## SrMn2Sb2 in P-3m1
GGA-PBEsol results
remark: not the ground state
formation energy: -0.11 eV per atom

## Ga1 In1 Mg1 Sc1 in Pmmm, orthorhombic
r²SCAN results
formation energy: -0.45 eV per atom

## Al1 C4 Hf1 Zr2 in Pmmm, orthorhombic
PET-OMAD-S (machine-learned potential) results
formation energy: -0.49 eV per atom

## Hf1 N2 Zr1 in P4/mmm, tetragonal
rSCAN results
formation energy: -2.00 eV per atom

## CsAlF4 in P4/mmm
HSE results
formation energy: -3.49 eV per atom

## Zr3CN2 in Cm
r²SCAN results
formation energy: -1.15 eV per atom

## Al2 Nb1 Ru6 Ti3 in C2/m, monoclinic
AM05 results
remark: doubtful: it includes the strain energy of another functional's geometry
formation energy: -0.67 eV per atom

## As2 Cs3 Cu3 in R-3m, rhombohedral
DFT-LDA results
formation energy: -0.27 eV per atom

## Cu2 Pd1 Zn4 in I4/mmm, tetragonal
optB86b-vdW results
formation energy: -0.15 eV per atom

## S1 Se3 Zn4 in Pmmm, orthorhombic
HSE results
formation energy: -0.56 eV per atom

## Al1 Ga1 In3 Sb5 in R3m, rhombohedral
HSE results
formation energy: -0.22 eV per atom

## lanthanum dititanate (La2Ti2O7) in C2/m, monoclinic
HSE results
formation energy: -3.50 eV per atom

## dimolybdenum nitride (Mo2N) in R-3m, rhombohedral
GGA-PBEsol results
formation energy: -0.38 eV per atom
measured: Mo2N (phase not stated): formation enthalpy -19.5 kcal/mol (298 K)

## BaGa2As2 in R-3m
DFT-LDA results
remark: doubtful: it includes the strain energy of another functional's geometry
formation energy: -0.61 eV per atom

## SrGeF6 in R-3
HSE results
formation energy: -3.21 eV per atom

## Au4CuSn in Cmmm
HSE results
remark: doubtful: it includes the strain energy of another functional's geometry
formation energy: -0.04 eV per atom